Simulation summary

Task: estimate the DD-RSH-CAM result for C in an interstitial position in cubic Al4Sb3As in P-43m (alloy with ordered site occupancies).
Answer: nearest-neighbour C–Al distance, charge state +1 1.95 angstrom, nearest-neighbour C–Al distance, charge state 0 1.92 angstrom, nearest-neighbour C–Al distance, charge state -1 1.98 angstrom and nearest-neighbour C–Al distance, charge state -2 1.94 angstrom

Q: What does CCSD(T)//ωB97X-D3(BJ) give for the gas-phase dissociative electron attachment e⁻ + InMe2Ph → InMePh⁻ + CH3 (remark: not checked against measurements)?
A: The 0 K thermochemical threshold energy is 1.13 eV.

Q: What does r2SCAN ΔSCF give for an In atom (with a share of the trapped electrons; neighbours O at 2.08, 2.16 and 2.55 Å; nearest metal Zn at 2.50 Å; 3.32 Å from the defect) at an O vacancy holding one H (charge -1; as H on metal; the missing O was bonded to 3 In and 1 Zn; nearest metals Zn at 1.7 Å, In at 1.9 Å, In at 2.7 Å, Zn at 3.1 Å and In at 3.2 Å) in amorphous In-Ga-Zn oxide (In:Ga:Zn = 5:1:6) (remark: not checked against measurements; a learned potential made the glass; metals trap two of the electrons, and in HSE06 such forms are almost never as stable as charge +1; without the cell's charged background, about 0.2 eV higher per unit of positive charge)?
A: The In 3d core-level shift (CLS) from the mean In binding energy in the pristine film is 0.00 eV.

Task: estimate the DFT-r2SCAN result for interstitial B in V2AlC in P63/mmc (under 1 bar each of B2H6 and H2, if no compound forms) (remark: not checked against measurements).
Answer: log10 of the equilibrium concentration of dissolved B in atoms per host atom at 100 °C -18.3, log10 of the equilibrium concentration of dissolved B in atoms per host atom at 400 °C -7.8 and log10 of the equilibrium concentration of dissolved B in atoms per host atom at 800 °C -2.8

Q: What does r2SCAN on HSE06 geometries give for Cd at the Ga position in monoclinic gallia (charge 0, spin 1/2, on the Ga site with 6 O at a mean 2.00 Å, about C1 symmetry, nucleus: O with 2 Ga at 1.88 to 2.02 Å and 1 Cd at 2.17 Å, with the most spin)?
A: The nuclear quadrupole coupling constant of ¹⁷O is -6.49 MHz and the local spin population from Voronoi analysis is 0.392 electrons.

Q: What does HSE06 on r2SCAN geometries give for Ga_Zn-doped MgZnO2 (Pmc21) at 12.5% site fraction, 2.6×10²¹ Ga/cm³ (periodically doped ordered alloy, neutral impurities, r2SCAN cell parameters from before doping, excluding SOC) (remark: not checked against measurements)?
A: The penetration of the Fermi level into the rigid conduction band of the undoped host filled with as many electrons is 1.589 eV and the DOS at the Fermi level in the rigid-band approximation (undoped host, same electron density) is 3.3e+21 per eV per cm³.

Q: What does r2SCAN on HSE06 geometries give for C on O's site next to C on O's site in HfZrO4 in Pc (polar orthorhombic phase, Hf and Zr in alternate (001) planes, charge +1, spin 1/2, on the O site with 2 Hf and 2 Zr at a mean 2.19 Å and the O site with 2 Hf and 2 Zr at a mean 2.19 Å, about C1 symmetry) (remark: this charge is never the stable one)?
A: The net spin magnetization summed over all C sites is 0.50 electrons, the net spin magnetization summed over all Hf sites is 0.03 electrons, the net spin magnetization summed over all O sites is 0.19 electrons and the net spin magnetization summed over all Zr sites is 0.28 electrons.

Q: What does optB88-vdW//rev-vdW-DF2 give for CH2OH on CO-precovered Mo(321) (9.0 CO/nm²) (in-plane cell area 1.11 nm²) (remark: the same calculation in rev-vdW-DF2 missed its lab check on clean surfaces; the layer rearranges into a higher form than its reference, and a lower one may exist; the layer has a lower arrangement that the search missed; the search may have missed a lower arrangement of the layer)?
A: The reaction energy to form it from the gases CH4, H2O and H2 is 0.71 eV and the change in adsorption energy relative to the clean surface (positive = weaker binding) is 0.43 eV.

Q: What does DD-r2SCAN give for a complex of the O vacancy and In at the Hf position in m-hafnium dioxide (most stable configuration of each charge state) (remark: not checked against measurements)?
A: The Ω_rel for q = -1 with EF at the valence-band maximum is 1.3 Å^3, the relaxation volume ΔV_rel of the -1 charge state, Fermi energy at the conduction band edge is 0.0 Å^3, the change in formation energy per unit tensile biaxial strain in the (001) plane for charge state -1 with the Fermi level at the valence band maximum is -3 meV/% and the slope of defect formation energy vs. tensile strain, uniaxial stress along [100], charge -1, Fermi level at the valence band edge is -17 meV/%.

Task: estimate the PBEsol on HSE06 geometries result for Fe on Y's site in cubic Y2O3 in Ia-3 (charge -2, spin 3/2, on the Y site with 6 O at a mean 2.28 Å, about C1 symmetry).
Answer: net spin magnetization summed over all Fe sites 3.02 electrons, net spin magnetization summed over all O sites 0.12 electrons and net spin magnetization summed over all Y sites -0.14 electrons

Task: estimate the PBEsol ΔSCF on r2SCAN+rVV10 geometries result for a C atom (in C2H5; bonded to 3 H and C, and to Co of the surface) of the adsorbed product of the step ZnEt* → Zn* + Et* (earlier: ZnEt2 dissociates at its bond to Et) on bare Co(0001) surface (adsorption density 1.19 nm⁻²) (remark: its lab check passed, but had no case like this; the product may have lower forms).
Answer: C 1s binding energy (referenced to the Fermi level, calibrated to one measured line) 284.76 eV

Task: estimate the rev-vdW-DF2 result for an ordered monolayer of the thiol C6HF5S (R-SH → RS* + H*, R = pentafluorophenyl, H* on a surface anion) on clean rutile SnO2 (110) surface (grafting density 2.33 molecules/nm², 1 per simulation cell) (remark: sensitive to the slab's thickness).
Answer: average number of bonds formed with the substrate 1 per molecule and distance from the adsorbed molecule's S to the surface Sn it is bonded to 2.52 angstrom

Task: estimate the result of a collision-limit estimate on CCSD(T)//PBE0-D3(BJ) for the gas-phase reaction Sb(CF3)3 → Sb(CF3)2 + CF3 (remark: not checked against measurements).
Answer: log₁₀ of the upper-bound high-pressure-limit rate coefficient in s⁻¹ at 300 °C -0.6 and log₁₀ of the upper-bound high-pressure-limit rate coefficient in s⁻¹ at 400 °C 2.4

Task: estimate the HSE06-D3(BJ) on r2SCAN+rVV10 geometries result for one N2 molecule on freestanding 1H-MoS2 monolayer with a Mo-centred vacancy complex that removes all six bonded S (remark: r2SCAN+rVV10 missed its lab check on the few such cases measured; the empty opening is metastable; the gas bonds to the opening on its way, and may stay there; the molecule can also react with the sheet; partly strain, at r2SCAN+rVV10's lattice constant).
Answer: Ea for membrane permeation (from the physisorbed state) 0.131 eV

Q: What does HSE06 on r2SCAN geometries give for an O atom (bonded to 1 In, 1 Ga and 1 Zn; 3.34 Å from the defect) at an O vacancy holding one H (charge -1; as H on metal; the missing O was bonded to 1 In, 1 Ga and 1 Zn; nearest metals Ga at 1.7 Å, Zn at 1.7 Å, In at 2.4 Å, Ga at 2.6 Å and In at 2.9 Å) in InGaZnO4 in the amorphous phase (remark: such values missed their lab check; a learned potential made the glass; it may ionize in a larger cell; metals trap two of the electrons, and in HSE06 such forms are almost never as stable as charge +1; the sign means little, as η is near 1)?
A: The ¹⁷O quadrupolar coupling constant C_Q is 3.01 MHz.

Q: What does rev-vdW-DF2 give for Nb in place of one Si atom 3.3 Å below the Ni/Si-terminated NiSi(010) surface (axes b < a < c)?
A: The height h of Nb above the top atoms of the bare surface is -2.99 angstrom, the Nb offset from the lattice site is 0.56 angstrom, the d_min(Nb–Ni) is 2.48 angstrom, the d_min(Nb–Si) is 2.60 angstrom, the Bader charge on Nb is 1.09 e and the max. host atom displacement is 0.90 angstrom.

Q: What does RPBE//rev-vdW-DF2 give for adsorbed cyclo[CH2CH2CH2CH2CH2CH2CH2CH2] on η2-phase CuAl(001) with Al/Cu termination (lattice axes ordered b < c < a) (remark: the same calculation in rev-vdW-DF2 missed its lab check)?
A: The energy of adsorption (negative = exothermic) is 0.29 eV and the formation energy relative to CH4(g) and H2(g) is 7.09 eV.

Task: estimate the HISS result for a regular Si atom (as a self-trapping site) near the interface of nitrided SiO2 on Si(001) (1.3 Å into the amorphous SiO2 from interface 1, at a site bonded to 2 N + 2 O, Fermi level at the VBM of Si) (remark: one site in one model; not checked against measurements).
Answer: ΔEf for charge 0 relative to the neutral site as built 0.00 eV

Task: estimate the r2SCAN ΔSCF on r2SCAN+rVV10 geometries result for a C atom (bonded to 3 H and C) of intact adsorbed HNEtMe on Ru(0001), with a quarter layer of O in hcp hollows (2×2) (coverage 0.99 per nm²) (remark: not checked against measurements; the hole is probably overscreened in this small cell).
Answer: core-level C 1s binding-energy shift (relative to C bonded to 3 H and C in gaseous HNEtMe, after adding the adsorbate-free surface's work function) -0.14 eV and final-state (screening) part of the C 1s shift (relative to C bonded to 3 H and C in gaseous HNEtMe, after adding the adsorbate-free surface's work function) -1.59 eV

Q: What does rev-vdW-DF2//r2SCAN+rVV10 give for the reaction Ga* + 3 F* + 2 HBr(g) → GaFBr2(g) + 2 HF(g) at the added Ga atom (originally bonded to 6 F) on (01-12) surface of GaF3 with one extra GaF3 unit (surface area of 2.01 nm² per cell) (remark: r2SCAN+rVV10 missed its lab check on which materials etch)?
A: The net reaction energy per atom removed is 1.10 eV.

Task: estimate the LAK on r2SCAN geometries result for an O atom (bonded to 2 In and 1 Zn at 1.94 to 2.17 Å) in amorphous In-Ga-Zn-O (In:Ga:Zn = 2:1:3) (quenched structure 4, no defects) (remark: such values missed their lab check; a learned potential made the glass).
Answer: ¹⁷O quadrupolar coupling constant C_Q 3.03 MHz

Task: estimate the DFT-r2SCAN result for an H atom (of a hydroxyl; nearest O at 1.004 and 1.68 Å; its O has Zn at 1.94 Å (which has 5 O), In at 2.05 Å (6 O), In at 2.52 Å (6 O)) at interstitial H (charge -1; as a hydroxyl; nearest metals Ga at 2.3 Å, Zn at 2.5 Å, In at 2.6 Å, Ga at 3.1 Å and In at 3.1 Å) in amorphous In-Ga-Zn-O (In:Ga:Zn = 2:3:1) (remark: such values missed their lab check, which had only other elements; a learned potential made the glass; metals trap two of the electrons, and in HSE06 such forms are almost never as stable as charge +1; includes a lasting rearrangement of the glass).
Answer: ²H quadrupole coupling constant C_Q 0.180 MHz and quadrupolar asymmetry parameter ηQ 0.05

Task: estimate the LAK on r2SCAN geometries result for a Zn atom (bonded to 4 O; 1.86 Å from the defect) at an O vacancy (charge +2; the missing O was bonded to 4 Zn; nearest metals Zn at 1.9 Å, Zn at 2.0 Å, Zn at 2.1 Å, Zn at 2.9 Å and Zn at 3.3 Å) in a-In-Zn-O (cation ratio In:Zn = 1:5) (remark: such values missed their lab check; a learned potential made the glass).
Answer: ⁶⁷Zn NQCC (C_Q) 15.2 MHz

Q: What does r2SCAN+rVV10 give for perovskite CaTiO3 with 6 Pb for Ca in 8 formula units (one quasi-random cell, stress-free, space group Pmm2, pseudocubic axes a ≤ b ≤ c) (remark: this method missed its lab check; functionals give different forms of the perovskite cell; the cell is polar, so this may be a frozen ferroelectric's response)?
A: The soft-mode frequency ωs in the a direction is 73 1/cm, the soft-mode wavenumber along b is 93 1/cm, the ω_soft (E ∥ c) is 132 1/cm, the soft-mode share of the a-axis lattice permittivity is 0.12, the soft-mode fraction of the ionic dielectric tensor component ε_ion,bb is 0.25 and the proportion of the ionic dielectric response along c arising from the soft phonon is 0.12.

Q: What does r2SCAN on r2SCAN+rVV10 geometries give for an O atom (in CO; bonded to C; O-C 1.18 Å) of reacted Cr(CO)6 (split into C4CrO4 (on Rh) and 2 × CO (on Rh)) on bare Rh(111) surface (adsorption density 1.01 nm⁻²) (remark: other products may be lower)?
A: The Q_Bader of O (ground state) is -1.09 e, the final-state Bader charge of O, including the core-hole charge is -0.72 e and the core-hole-induced increase in the adsorbate's Bader electron count (overestimates CT) is 0.93.

Q: What does DFT-r2SCAN give for Ge on Ga's site with added H near the interface of Al2O3 on cation-terminated In0.5Ga0.5As(001) (3.6 Å into the In0.5Ga0.5As from interface 1, its upper cation-terminated (001) face against Al2O3) (remark: one site in one model; the passivant doesn't stay bonded at the defect; this method missed its lab check)?
A: The relaxed As-H bond length, charge +2 is 1.510 angstrom, the harmonic As-H bond-stretching frequency, q = +2 is 2195 1/cm, the anharmonic As–H stretching frequency, charge state +2 is 2113 1/cm, the harmonic ω(As-D) at charge state +2 is 1563 1/cm and the anharmonic As–D stretching-mode wavenumber (q = +2) is 1522 1/cm.

Q: What does DFT-r2SCAN give for AlAs (space group F-43m) doped with 6.8×10²⁰ cm⁻³ Mg occupying 3.12% of the Al sublattice (periodic dopants in charge state q = 0, undoped lattice parameters from r2SCAN, w/o SOC) (remark: not checked against measurements)?
A: The Fermi level depth below the valence band maximum (undoped host, rigid-band approximation, same hole concentration) is 0.144 eV and the Fermi-level DOS of the undoped crystal in the rigid-band approximation (RBA) at the same hole density p is 7e+21 per eV per cm³.

Q: What does LAK with a full core hole on r2SCAN geometries give for the mean spectrum of 64 random O atoms in amorphous In-Ga-Zn-O (In:Ga:Zn = 1:3:2) (defect-free model, absolute energies fixed by the experimental peak of ZnO, 1 eV broadening applied) (remark: not checked against measurements; a learned potential made the glass)?
A: The X-ray absorption cross section at the single peak of the oxygen K edge is 1.01 Mb.

Q: What does r2SCAN ΔSCF on r2SCAN+rVV10 geometries give for a Co atom (in C11H10Co2O5; bonded to 5 C and Co) of the adsorbed product of the step CCTBA → CO* + C11H10Co2O5* (CCTBA dissociates at its Co-C bond) on bare Ir(111) (coverage 0.98 per nm²) (remark: its lab check passed, but had no case like this; its calibration, in a metal, may not carry over; the product may have lower forms; a charge-transfer final state, so the main line may lie higher; less sure for a transition metal in a compound)?
A: The Co 2p3/2 binding energy (referenced to the Fermi level, calibrated to one measured line) is 779.65 eV.

Task: estimate the PBEsol on HSE06 geometries result for a complex of Y at the Zr position and P at the Si position in zircon (ZrSiO4) (charge +1, spin 1/2, about Cs symmetry, nucleus: Y with 8 O at 2.20 to 2.50 Å, part of the defect, 2.5 Å from the atom with the most spin).
Answer: local spin population from Voronoi analysis -0.003 electrons

Q: What does r2SCAN on r2SCAN+rVV10 geometries give for a free-standing (010) slab of polar orthorhombic (Pca21) ZrO2 with 6 cation layers (polar axis: c, surface substitution: O by NH, 1 per face, cell area: 27 Å²) (remark: not checked against measurements; the bare film is only metastable)?
A: The energy of reaction of the bare film with NH3 to release H2O, per O replaced by NH (exothermic if negative) is 1.222 eV.

Q: What does DFT (LDA) give for zinc blende GaN co-doped with 12.5% Li and 12.5% P on the cation sites (fully relaxed Ga36Li6P6N48 supercell, one special quasi-random structure) (remark: not checked against measurements)?
A: The energy referenced to the wurtzite polymorph is -85.5 meV per formula unit.